Calculations on Ge: the Ge(001) surface with 1 O, 2 P and 2 H added, structure 54a15d with PBEsol yield an E − E_start of -0.25 eV.